First-principles data

SevenNet-0+D3(BJ) (machine-learned potential) predicts that InAlPAs in P3m1, No. 156 (+1% biaxial strain in the (0001) plane, other dimensions held) has a strain-induced change in total energy of 2.264 meV atom⁻¹ and a mean biaxial stress (tension positive) of 1.472 GPa.
PET-OMAD-S (machine-learned potential) predicts that thallium tetrafluoroaluminate in P4/mmm, No. 123 (-1.5% uniaxial strain along [001]) has a strain-induced change in total energy of 0.836 meV atom⁻¹ and a tension-positive uniaxial stress of -1.248 GPa.